Computed values

At the DFT (r2SCAN) level, PtPd3Ge4 (Pm) shows a mass density of 10.29 g cm⁻³, an average nearest-neighbor distance ⟨d_NN⟩ of 2.488 Å, a unit-cell parameter a of 5.749 Å, a b-axis lattice constant of 3.627 Å, a lattice parameter c of 6.226 Å and an interaxial angle β in the conventional cell of 90.05 °.
At the DFT (r2SCAN) level, Al3AuO6 (P-1) (pressure: 2 GPa) shows an atomic volume of 9.9 Å³/atom.
According to DFT (r2SCAN), CaTiF6 (R-3m) has an enthalpy of formation of -3.83 eV per atom.
According to PET-OMat-S (machine-learned potential), Mn5CoZn4 (P4/mmm) (remark: doubtful: it relaxed to a cell whose proportions differ from the given one's by over 8%) has an elastic constant C44 of 98.32 GPa, a Voigt-Reuss-Hill Poisson ratio ν_VRH of 0.294, an aggregate compressional wave velocity V_P of 4.599 km/s, a transverse acoustic velocity v_T in polycrystalline form of 2.484 km/s and a Debye temperature from elastic wave velocities of 347.6 K.